A15 Mo3Sn [Pm-3n], (111) face, outermost layer a half-occupied layer of Sn, subsurface 3 Mo / DFT-r2SCAN / surface energy: 2.60 J/m²
zinc-blende GaSb [F-43m], Si on Sb's site next to a vacancy of Sb / DFT-HSE06 (remark: Si_Sb–v_Sb can rearrange into a lower defect) / metastable transition level above valence band (+2/+1): 0.24 eV / metastable transition level below conduction band (+2/+1): 0.52 eV / metastable transition level above valence band (0/-1): 0.67 eV / metastable transition level below conduction band (0/-1): 0.09 eV
RuIn3 intermetallic [P42/mnm], (001) face, outermost layer RuIn, subsurface In, from the bulk band edges / DFT-r2SCAN / electron affinity: 4.07 eV
hafnium germanate [I41/a], Sb_{Ge} / DFT-HSE06 (remark: further charges may be stable) / transition level above valence band (+1/-1): 4.20 eV / transition level below conduction band (+1/-1): 2.05 eV
La3NbO7 [Cmcm], (110) surface, ending in half a plane of O over 3 O, from the bulk band edges / DFT-r2SCAN / electron affinity: 2.94 eV
parakeldyshite (Na2ZrSi2O7), (011) face, outermost layer Na, subsurface O, from the bulk band edges / DFT-HSE06 / electron affinity: 0.70 eV
Mg3SbN [Pm-3m], (110) surface, ending in half a plane of Mg over MgSbN / DFT-r2SCAN / outer atoms move out from slab middle (Mg): -0.43 Å
cadmium zinc sulfide CdZnS2 [P-4m2], In_{Cd} / DD-RSH-CAM / transition level above valence band (+1/0): 3.12 eV / transition level below conduction band (+1/0): 0.03 eV